Computed values

Calculations on the neutral In vacancy in Y₆In₂O (Fm3̄m) (36-atom cell, from the pure elements) with MACE-MPA-0 (machine-learned potential) yield an E_f of 3.31 eV.

Calculations on Ti₂WGe₂ (101) (P4/mbm) (12.3 Å film) with HSE06 yield a vacuum work function of 4.02 eV.

With optB88-vdW, we obtain for a free-standing 2D crystal of ordered Hf₀.₂Zr₀.₈Se₂ (C2/m) (1 layer) an electron affinity (EA) of 5.32 eV.

With LDA, we obtain for TiPt₂Zn₂ (C2/m) (remark: doubtful: it includes the strain energy of another functional's geometry) a ΔE_f of -0.62 eV per atom.

With r2SCAN, we obtain for ordered ZnS₀.₈Te₀.₂ (I4̄) a lattice constant a of 8.743 Å and a c-axis lattice parameter of 5.533 Å.

Calculations on neutral interstitial Ga in InGa₇Se₄S₄ (Pm) (32-atom cell) with rVV10 yield a theoretical maximum gap around the Fermi energy of 0.800 eV and a theoretical gap between the highest occupied and lowest unoccupied levels of 0.000 eV.

With HSE06, we obtain for Fe substituting for Co (site 8 of 8) in Ir3Rh5Co8 (P3m1) (12.5% Fe) (remark: doubtful: the cell isn't fully relaxed) a DOS near E_F (about ±0.4 eV) of 0.502 states/eV per atom, a spin polarisation near the Fermi level of -21.73 %, a total spin moment per cell of 23.38 μ_B and a largest local spin magnetic moment μ_spin of 3.403 μ_B.

With PBEsol+DMFT, we obtain for ThCr2Si2-type NdCo₂P₂ a long-time d-shell moment in the paramagnet (maximum over sites) of 0.375 μ_B, a largest instantaneous d-shell magnetic moment of 1.393 μ_B and a mass enhancement factor of 1.694.

Calculations on Y₂NiGe₆ (010) (Amm2) (4.0 Å film) with LDA (remark: doubtful: it includes the strain energy of another functional's geometry) yield a surface energy per unit area of 1.26 J m-2.

With r2SCAN, we obtain for LiBaBiCl6 (P312) a shear modulus (VRH average) of 8.73 GPa, a VRH Young's modulus of 23.45 GPa, a second-order elastic constant C11 of 38.76 GPa, a second-order elastic constant C12 of 21.31 GPa, a second-order elastic constant C13 of 19.44 GPa and a second-order elastic constant C33 of 29.07 GPa.

With r2SCAN+rVV10, we obtain for neutral In on the La site in La₃Rh₂CuIn₃ (P31m) (27-atom cell) a DOS near E_F (about ±0.4 eV) of 0.589 states/eV per atom.

Calculations on the neutral S vacancy (site 3 of 3) in Ba₆PtS₅ (C2/m) (36-atom cell, from the pure elements) with PBEsol yield an E_f of 4.47 eV.

Calculations on Ba₂Mg₄AgAuSi₂ (Amm2) with MS-PBEl yield a volume of 25.1 Å³ per atom.

With PBEsol, we obtain for FeCo₅Zn₂ (I4/mmm) a volume of 11.1 Å³ per atom.

With HSE06, we obtain for the (100) surface of Ca3HfZr2N6 (C2/m) (21.1 Å film) an IP of 3.79 eV.

Calculations on Na at the Zn position in kesterite-type CZGS (1 in 4) with LAK (remark: doubtful: it includes the strain energy of another functional's geometry) yield a substitution energy of 0.26 eV.

Calculations on orthorhombic copper germanium selenide (010) (17.5 Å film) with LDA (remark: doubtful: it includes the strain energy of another functional's geometry) yield a surface energy per unit area of 0.44 J m-2.

With r2SCAN+rVV10, we obtain for Ir substituting for Ge in hexagonal Mn3Ge (P63/mmc) (1 in 6) a substitution energy of 0.09 eV.

With optB88-vdW, we obtain for Sb at the Pb position (site 1 of 2) in KNaPb₂Br₆ (R3) (1 in 6) a total spin moment per cell of 1 μ_B and a largest local spin magnetic moment μ_spin of 0.284 μ_B.

With r2SCAN, we obtain for S at the Te position (next to 4 Hg) in Hg₃ZnSe₂Te₂ (Pm) (1 in 8) a lattice constant a of 7.617 Å, a length of lattice vector b of 4.366 Å, a c-axis lattice parameter of 7.667 Å, a mean dopant–neighbour distance over the 4 closest atoms of 2.565 Å and a change in cell volume per atom of -2.144 %.

With PET-OMAD-S (machine-learned potential), we obtain for ordered Hf₁.₅Zr₀.₅Rh (P4/mmm) a ΔE_f of -0.59 eV per atom.

With HSE06, we obtain for Cr at the Ru position in Ru₂Al₃ (I4/mmm) (1 in 10) a substitution energy of 1.66 eV.

Calculations on Br substituting for O in rutile GeO2 (P42/mnm) (1 in 16) with HSE06 yield a theoretical maximum gap around the Fermi energy of 2.522 eV and a theoretical gap between the highest occupied and lowest unoccupied levels of 0.000 eV. In the lab, undoped GeO2 (rutile, P42/mnm) shows a band gap of 4.6 eV.

Calculations on neutral Ga on the Sr site in SrAg₃Ga₂ (P1̄) (24-atom cell) with PBEsol yield a DOS near E_F (about ±0.4 eV) of 0.426 states/eV per atom.